Calculated properties

| formula | system | method | remark | result |
|---|---|---|---|---|
| single Mn atom adsorbed on Cu(110) at a biaxial strain of −3% | - | RPBE | the same calculation in r2SCAN+rVV10 missed its lab check on metal adatoms | adsorption energy relative to the free atom (negative = bound) -2.454 eV |
| HCl-induced Ti–O bond scission in Ti(OSiH3)2(OH)-OSiH3 (a cluster representing titanium silicate) in water | 3 further explicit waters, etchant at 1 mol/L, its parts already together, a path on which the metal first binds the new group | ωB97M-V/SMD//B3LYP-D4 | this method missed its lab check; the metal has fewer neighbors than in many solids, so may react far more easily than its film; the metal may hold too few waters; ωB97M-V's barriers on metals are below measured ones; forms with a further bridge, which can be much lower, were left out | largest free energy barrier at 25 °C measured from the reactants or any preceding on- or off-pathway minimum 56.4 kJ/mol; log10 k (Eyring, per bond, k in s⁻¹, 25 °C, 1 M preassociated etchant) 2.9 |